With LAK on r2SCAN geometries, we obtain for a Ga atom (bonded to 4 O; to 5 O without the defect; 3.56 Å from the defect) at interstitial H (charge +1; as a hydroxyl; nearest metals In at 2.7 Å, In at 2.7 Å, In at 2.7 Å, Ga at 3.0 Å and In at 3.3 Å) in a-InGaO (In:Ga = 1:1) (remark: such values missed their lab check; a learned potential made the glass) a gallium-71 quadrupolar coupling C_Q of 15.4 MHz. Calculations on a Ga atom (neighbours O at 1.81, 1.85 and 1.87 Å; H at 1.60 Å; nearest metal Zn at 2.84 Å; 1.6 Å from the defect) at an O vacancy holding one H (charge -1; as H on metal; the missing O was bonded to 2 In and 1 Ga; nearest metals Ga at 1.8 Å, In at 2.2 Å, Zn at 2.7 Å, Ga at 3.0 Å and In at 3.2 Å) in low-density amorphous structure of InGaZnO4 at 4.75 grams per cubic centimetre with r²SCAN (remark: such values missed their lab check; a learned potential made the glass; it may ionize in a larger cell; metals trap two of the electrons, and in HSE06 such forms are almost never as stable as charge +1) yield a gallium-71 quadrupolar coupling C_Q of -12.2 MHz and an electric field gradient asymmetry parameter of 0.71. With r²SCAN, we obtain for a Ga atom (bonded to 4 O; 3.35 Å from the defect) at interstitial H (charge +1; as a hydroxyl; nearest metals Ga at 2.5 Å, Ga at 2.6 Å, Ga at 2.9 Å, Ga at 3.0 Å and Ga at 3.3 Å) in amorphous Ga2O3 (remark: such values missed their lab check; a learned potential made the glass) a gallium-71 quadrupolar coupling C_Q of -16.2 MHz and an electric field gradient asymmetry parameter of 0.41. Calculations on a Ga atom (bonded to 4 O and 1 H; to 5 O without the defect; 1.73 Å from the defect) at an O vacancy holding two H (charge 0; as two H on metals; the missing O was bonded to 3 Ga; nearest metals Ga at 1.6 Å, Ga at 2.0 Å, Ga at 2.1 Å, Ga at 3.5 Å and Ga at 3.5 Å) in a-GaZnO (Ga:Zn = 5:1) with HSE06 on r2SCAN geometries (remark: such values missed their lab check; a learned potential made the glass) yield a gallium-71 quadrupolar coupling C_Q of -11.3 MHz. Calculations on a Ga atom (bonded to 5 O at 1.89 to 2.05 Å) in In-Ga-Zn oxide (amorphous, 1:3:6 metal atomic ratio) (defect-free, quenched sample 1) with r²SCAN (remark: such values missed their lab check; a learned potential made the glass) yield a gallium-71 quadrupolar coupling C_Q of 8.8 MHz and an electric field gradient asymmetry parameter of 0.44. Calculations on a Ga atom (bonded to 5 O at 1.88 to 2.02 Å) (the lower in coupling of 2 such) in a-InGaO (In:Ga = 1:5) (defect-free, quenched sample 2) with r2SCAN with semicore states (remark: such values missed their lab check; a learned potential made the glass; the sign means little, as η is near 1) yield a gallium-71 quadrupolar coupling C_Q of -18.5 MHz. With LAK on r2SCAN geometries, we obtain for a Ga atom (bonded to 4 O; 3.99 Å from the defect) at interstitial H (charge -1; as H on metal; nearest metals Ga at 1.6 Å, Ga at 1.9 Å, Ga at 2.6 Å, Zn at 2.7 Å and Zn at 3.2 Å) in a-GaZnO (Ga:Zn = 2:1) (remark: such values missed their lab check; a learned potential made the glass; usually not the lowest form at this charge) a gallium-71 quadrupolar coupling C_Q of -13.9 MHz. With HSE06 on r2SCAN geometries, we obtain for a Ga atom (bonded to 5 O; 3.54 Å from the defect) at an O vacancy holding one H (charge +1; as H on metal; the missing O was bonded to 1 Ga and 3 Zn; nearest metals Ga at 1.7 Å, Zn at 1.9 Å, Zn at 2.5 Å, Zn at 2.6 Å and Zn at 3.2 Å) in In-Ga-Zn oxide (amorphous, 1:1:4 metal atomic ratio) (remark: such values missed their lab check; a learned potential made the glass; includes a lasting rearrangement of the glass) a gallium-71 quadrupolar coupling C_Q of 24.1 MHz. With HSE06 on r2SCAN geometries, we obtain for a Ga atom (bonded to 5 O; 2.44 Å from the defect) at interstitial H (charge -1; as a hydroxyl; nearest metals Ga at 2.4 Å, Ga at 2.4 Å, Ga at 2.5 Å, In at 2.7 Å and In at 2.9 Å) in In-Ga-Zn oxide (amorphous, 1:4:1 metal atomic ratio) (remark: such values missed their lab check; a learned potential made the glass; metals trap two of the electrons, and in HSE06 such forms are almost never as stable as charge +1; includes a lasting rearrangement of the glass) a gallium-71 quadrupolar coupling C_Q of 23.3 MHz. With r²SCAN, we obtain for a Ga atom (bonded to 4 O; 3.63 Å from the defect) at interstitial H (charge +1; as a hydroxyl; nearest metals Ga at 2.3 Å, Zn at 2.4 Å, Ga at 3.3 Å, Zn at 3.3 Å and Zn at 3.4 Å) in In-Ga-Zn oxide (amorphous, 1:3:2 metal atomic ratio) (remark: such values missed their lab check; a learned potential made the glass) a gallium-71 quadrupolar coupling C_Q of -9.7 MHz and an electric field gradient asymmetry parameter of 0.64. With LAK on r2SCAN geometries, we obtain for a Ga atom (bonded to 4 O at 1.82 to 1.87 Å) in amorphous In-Ga-Zn oxide (In:Ga:Zn = 3:1:2) (defect-free, quenched sample 3) (remark: such values missed their lab check; a learned potential made the glass) a gallium-71 quadrupolar coupling C_Q of 13.7 MHz. With LAK on r2SCAN geometries, we obtain for a Ga atom (bonded to 4 O; 2.70 Å from the defect) at an O vacancy (charge +2; the missing O was bonded to 1 In and 2 Ga; nearest metals In at 2.0 Å, Ga at 2.6 Å, Ga at 2.7 Å, Zn at 3.1 Å and Zn at 3.3 Å) in In-Ga-Zn oxide (amorphous, 2:1:1 metal atomic ratio) (remark: such values missed their lab check; a learned potential made the glass) a gallium-71 quadrupolar coupling C_Q of 15.8 MHz. With HSE06 on r2SCAN geometries, we obtain for a Ga atom (bonded to 4 O; 3.57 Å from the defect) at an O vacancy (charge +2; the missing O was bonded to 1 In, 2 Ga and 1 Zn; nearest metals Ga at 2.4 Å, Zn at 2.5 Å, In at 2.5 Å, Ga at 2.8 Å and Ga at 3.6 Å) in In-Ga-Zn oxide (amorphous, 1:2:1 metal atomic ratio) (remark: such values missed their lab check; a learned potential made the glass) a gallium-71 quadrupolar coupling C_Q of 11.5 MHz. With r²SCAN, we obtain for a Ga atom (with a share of the trapped electrons; neighbours O at 1.82, 1.89 and 1.90 Å; nearest metal Zn at 2.41 Å; 2.09 Å from the defect) at an O vacancy holding one H (charge -1; as H on metal; the missing O was bonded to 2 Ga and 2 Zn; nearest metals Zn at 1.9 Å, Ga at 2.1 Å, Ga at 2.1 Å, Zn at 2.2 Å and Zn at 3.2 Å) in a-GaZnO (Ga:Zn = 1:1) (remark: such values missed their lab check; a learned potential made the glass; metals trap two of the electrons, and in HSE06 such forms are almost never as stable as charge +1; the sign means little, as η is near 1) a gallium-71 quadrupolar coupling C_Q of -15.7 MHz and an electric field gradient asymmetry parameter of 0.93. Calculations on a Ga atom (bonded to 5 O at 1.86 to 2.06 Å) (the lower in coupling of 2 such) in a-InGaO (In:Ga = 1:2) (defect-free, quenched sample 1) with r2SCAN with semicore states (remark: such values missed their lab check; a learned potential made the glass) yield a gallium-71 quadrupolar coupling C_Q of -23.6 MHz. Calculations on a Ga atom (bonded to 4 O; 3.73 Å from the defect) at interstitial H (charge +1; as a hydroxyl; nearest metals Ga at 2.4 Å, In at 2.4 Å, Ga at 2.6 Å, Ga at 2.6 Å and In at 2.8 Å) in a-InGaO (In:Ga = 2:1) with HSE06 on r2SCAN geometries (remark: such values missed their lab check; a learned potential made the glass; includes a lasting rearrangement of the glass; the sign means little, as η is near 1) yield a gallium-71 quadrupolar coupling C_Q of 12.8 MHz. With r²SCAN, we obtain for a Ga atom (bonded to 4 O; 3.71 Å from the defect) at an O vacancy holding one H (charge -1; as H on metal; the missing O was bonded to 1 In, 1 Ga and 2 Zn; nearest metals Zn at 2.1 Å, In at 2.3 Å, Zn at 2.3 Å, Ga at 2.5 Å and Ga at 3.4 Å) in In-Ga-Zn oxide (amorphous, 1:1:2 metal atomic ratio) (remark: such values missed their lab check; a learned potential made the glass; metals trap two of the electrons, and in HSE06 such forms are almost never as stable as charge +1; includes a lasting rearrangement of the glass) a gallium-71 quadrupolar coupling C_Q of 8.3 MHz and an electric field gradient asymmetry parameter of 0.68. With HSE06 on r2SCAN geometries, we obtain for a Ga atom (bonded to 4 O; 3.37 Å from the defect) at interstitial H (charge -1; as H on metal; nearest metals Zn at 1.6 Å, Zn at 2.7 Å, Zn at 2.8 Å, Zn at 3.0 Å and Zn at 3.2 Å) in a-GaZnO (Ga:Zn = 1:5) (remark: such values missed their lab check; a learned potential made the glass; usually not the lowest form at this charge; includes a lasting rearrangement of the glass) a gallium-71 quadrupolar coupling C_Q of 16.2 MHz. Calculations on a Ga atom (bonded to 4 O at 1.80 to 1.87 Å) (the highest in coupling of 3 such) in a-GaZnO (Ga:Zn = 1:2) (defect-free, quenched sample 2) with r²SCAN (remark: such values missed their lab check; a learned potential made the glass; the sign means little, as η is near 1) yield a gallium-71 quadrupolar coupling C_Q of 17.2 MHz and an electric field gradient asymmetry parameter of 0.95. Calculations on a Ga atom (bonded to 4 O; 3.89 Å from the defect) at an O vacancy holding one H (charge +1; as H on metal; the missing O was bonded to 2 In and 2 Zn; nearest metals Zn at 2.0 Å, In at 2.2 Å, Zn at 2.2 Å, In at 2.3 Å and Ga at 3.7 Å) in amorphous In-Ga-Zn oxide (In:Ga:Zn = 5:1:6) with LAK on r2SCAN geometries (remark: such values missed their lab check; a learned potential made the glass) yield a gallium-71 quadrupolar coupling C_Q of 18.8 MHz. Calculations on a Ga atom (bonded to 4 O; 3.94 Å from the defect) at interstitial H (charge -1; as a hydroxyl; nearest metals Zn at 2.5 Å, In at 2.6 Å, In at 2.6 Å, Zn at 2.9 Å and Ga at 3.0 Å) in In-Ga-Zn oxide (amorphous, 2:2:1 metal atomic ratio) with LAK on r2SCAN geometries (remark: such values missed their lab check; a learned potential made the glass; metals trap two of the electrons, and in HSE06 such forms are almost never as stable as charge +1; includes a lasting rearrangement of the glass) yield a gallium-71 quadrupolar coupling C_Q of -17.9 MHz.